Formula & Space group & Case & Method & Result \\
\hline
Cu (copper) & Fm-3m & brittle cleavage along a (111) sheet of Fe solutes occupying Cu lattice sites, iron sheet concentration 4.52/nm², equivalent to 1 in every 4 primitive planar cells, neutral supercell, split at an interlayer distance of 2.06 Å and then relaxed, Fe on the exposed face & r2SCAN & Fe Bader charge 0.37 e; shortest Fe-Cu interatomic distance 2.527 Å; Fe height above the topmost host atom 0.03 Å; local magnetic moment on Fe 3.03 Bohr magnetons \\
NiSi (nickel monosilicide) & Pnma & Fe(i) migration, b is the shortest and c the longest lattice vector & r2SCAN & Bader atomic charge of iron in the transition-state configuration -0.28 e; magnetic moment of Fe at the transition state 1.83 Bohr magnetons; defect relaxation volume in the saddle-point configuration 17.4 Å³; nearest iron-silicon distance at the transition state 2.11 Å; nearest iron-nickel distance at the transition state 2.47 Å \\
NiAl (nickel monoaluminide) & Pm-3m & substitutional Fe on the Al site & r2SCAN & Fe Bader charge 0.39 e; local magnetic moment on Fe 3.04 Bohr magnetons; relaxation volume -0.4 Å³; shortest Fe-Ni interatomic distance 2.47 Å; shortest Fe-Al interatomic distance 2.85 Å \\
lone iron atom on a free-standing one-layer 1T-PtS2 membrane with two S vacancies, one in each face and as near each other as possible & - & at the relaxed adatom position & r2SCAN+rVV10 & q_Bader(Fe) 0.81 e; Hirshfeld magnetic moment of Fe 3.40 Bohr magnetons; net magnetic moment (spin) 4 Bohr magnetons; nearest-neighbor Fe–Pt distance 2.39 Å \\
Fe atom adsorbed on divacancy-defective free-standing graphene & - & at the relaxed adatom position & r2SCAN+rVV10 & q_Bader(Fe) 1.24 e; Hirshfeld magnetic moment of Fe 3.17 Bohr magnetons; net magnetic moment (spin) 4 Bohr magnetons; nearest-neighbor Fe–C distance 1.94 Å \\
Al3Sc & Pm-3m & Fe on Al's site at the antiphase boundary on (111), with a shift of 1/2[1-10] & r2SCAN & QTAIM charge of Fe in the site adjacent to the fault plane -0.78 e; d_min(Fe–X) at the site nearest the fault plane, X = any neighboring atom 2.768 Å; Bader charge on Fe in the bulk-like region far from the fault -0.70 e; shortest bond length of Fe in the bulk-like region away from the fault 2.8 Å; relaxation volume at a bulk-like site far from the fault plane -2.9 Å³ \\